Calculated properties

* Ag8Si (I4/mmm): OFR2 calculated band gap 0.00 eV